## Ni12Ge2AlSi (space group I4/mmm)
DFT (LDA) results
magnetization M: 0.00 μB per atom

## ScAl2In3N6 (space group C2/m)
DFT-PBEsol results
frequency of the lowest Γ-point optical mode (negative values denote imaginary frequencies): 132.9 cm-1
⟨ε_∞⟩: 8.071

## (010) VMnAlB2 surface (space group Amm2), 5.8 Å film
DFT-PBEsol results
remark: doubtful
average nearest-neighbor distance: 1.995 Å
slab thickness d between the centres of the outermost atoms: 4.508 Å
shortest interatomic distance: 1.711 Å

## ZrPI, Te replacing I (Te(I)) in a sheet, 11.1% Te
DFT-r2SCAN results
vertical height h between the lowest and highest atoms: 3.304 Å
avg. dopant–NN distance (3 neighbors): 2.976 Å
relative change in area per atom: -1.045 %

## (100) Ga2AlAs2Sb surface (space group I-4m2), 4.2 Å film
DFT-PBE results
average nearest-neighbor distance: 2.473 Å
slab thickness d between the centres of the outermost atoms: 3.193 Å
shortest interatomic distance: 2.421 Å

## MoReS2Se2 (space group Cm), two-dimensional crystal, 2 layers
rev-vdW-DF2 results
cleaving energy: 0.47 J/m^2

## Ta3AlC2 MAX phase, Si replacing Al (Si(Al)), 1 in 8
DFT (LDA) results
near-Fermi-level density of states (DOS, window half-width ≈ 0.4 eV): 0.216 states/eV per atom

## CoPtAuCu (space group Pmm2)
DFT-PBE results
formation energy: 0.01 eV per atom

## 3R-molybdenum diselenide, two-dimensional crystal, 3 layers
DFT-PBE results
remark: doubtful
electron affinity: 3.92 eV

## MgCd5S3Se3 (space group P3m1), neutral H interstitial defect (H(i)), 36-atom cell
WC results
remark: doubtful: the moment doesn't fit the electron count, so bands are partly filled on this k-mesh
net spin magnetisation per cell: 0.778 Bohr magnetons
largest local magnetic moment (spin contribution): 0.218 Bohr magnetons

## BiSb3Se2Te4, Ti replacing Sb (Ti(Sb)) (site 2 of 3) in a sheet, 1 in 6
DFT (LDA) results
remark: doubtful: the moment doesn't fit the electron count, so bands are partly filled on this k-mesh
theoretical widest gap in the density of states around E_F: 0.598 eV
theoretical HOMO-LUMO energy gap ΔE_HL: 0.000 eV

## CuSnO2 (space group P4mm)
PBE+D3(BJ) results
formation energy: -0.82 eV per atom

## (11-20) Al3As2Sb surface (space group P3m1), 10.3 Å film
PET-OMat-S (machine-learned potential) results
surface energy: 0.58 J/m^2

## zinc-blende boron antimonide
PET-OMAD-S (machine-learned potential) results
arithmetic mean of the Voigt and Reuss shear moduli: 70.69 GPa
Young's modulus (Voigt–Reuss–Hill average): 171.3 GPa
elastic tensor component C11: 167.6 GPa
elastic tensor component C12: 64.75 GPa
elastic tensor component C44: 87.47 GPa
Poisson's ratio from the Hill-averaged bulk and shear moduli: 0.212

## ordered PdTe1.25S0.75 (space group R3)
MACE-MPA-0 (machine-learned potential) results
bulk modulus K: 55 GPa

## (010) E-phase TiNiSi surface, 7.3 Å film
DFT (LDA) results
remark: doubtful: it includes the strain energy of another functional's geometry
surface energy: 3.04 J/m^2

## (010) ordered In0.5Ga0.5N surface (space group Cm), 5.1 Å film
DFT-r2SCAN results
IP: 5.52 eV

## (110) chalcopyrite copper indium telluride surface, 6.5 Å film
DFT (LDA) results
electron affinity: 4.72 eV

## LiRh2Si2 (space group P4/mbm), neutral Si vacancy (V(Si)), 30-atom cell, from the pure elements
DFT (LDA) results
remark: doubtful: it includes the strain energy of another functional's geometry
ΔE_f: 1.71 eV

## ordered Sc0.5Al0.5N (space group Pna21), neutral N vacancy (V(N)) (site 1 of 2), 32-atom cell
DFT-r2SCAN results
net spin magnetisation per cell: 1 Bohr magnetons
largest local magnetic moment (spin contribution): 0.121 Bohr magnetons

## TaW2ZrSeS7 (space group Pm)
GFN1-xTB (tight binding) results
remark: doubtful: it relaxed to a cell whose proportions differ from the given one's by over 8%
near-Fermi-level density of states (DOS, window half-width ≈ 0.4 eV): 0.546 states/eV per atom
energy relative to the composition-weighted average of TaW2ZrS8 and TaW2ZrSe8 in their Pmm2 forms: 10.05 meV per atom

## (100) Ta2Nb3WC6 surface (space group C2/m), 4.7 Å film
DFT-PBEsol results
WF: 4.19 eV

## (010) ordered In0.5Al0.5BSb2 surface (space group Cm), 8.1 Å film
DFT-r2SCAN results
IP: 4.84 eV

## NbPt2 (space group Immm), (001) surface, 8.5 Å film
RPBE results
theoretical energy gap: 0.00 eV

## (110) niobium phosphide surface (space group I41md), 3.5 Å film
DFT-PBEsol results
average nearest-neighbor distance: 2.443 Å
slab thickness d between the centres of the outermost atoms: 2.764 Å
shortest interatomic distance: 2.423 Å

## rutile (titania), Ag replacing Ti (Ag(Ti)), 1 in 16
DFT-PBE results
theoretical widest gap in the density of states around E_F: 1.139 eV
theoretical HOMO-LUMO energy gap ΔE_HL: 0.142 eV
expt.: undoped TiO2 (rutile, P42/mnm): band gap = 3.0 eV (bulk)

## (0001) LiZn3 surface (space group P63/mmc), 8.6 Å film
PBEsol+D3(BJ) results
near-Fermi-level density of states (DOS, window half-width ≈ 0.2 eV): 0.294 states/eV per atom

## (0001) hexagonal lanthana surface (space group P-3m1), 12.1 Å film
WC results
electron affinity: 1.42 eV
expt.: La2O3 (P-3m1): electron affinity = 1.9 eV

## (0001) alpha-gallium(III) oxide surface, 9.1 Å film
HSE06@PBE results
electron affinity: 3.90 eV
expt.: Ga2O3 (β): electron affinity = 4 eV (bulk)

## LaIrSi-type BaPtAs, neutral Pt vacancy (V(Pt)), 24-atom cell, from the pure elements
DFT-PBE results
remark: doubtful: it includes the strain energy of another functional's geometry
ΔE_f: 1.16 eV

## (110) D03 triiron silicide surface, 5.9 Å film
WC results
near-Fermi-level density of states (DOS, window half-width ≈ 0.2 eV): 0.915 states/eV per atom
spin polarization P close to the Fermi level: -39.37 %
largest local magnetic moment (spin contribution): 2.635 Bohr magnetons

## GaSbSe2Te (space group R3m)
PBE+D3 results
remark: doubtful: it includes the strain energy of another functional's geometry
formation energy: -0.26 eV per atom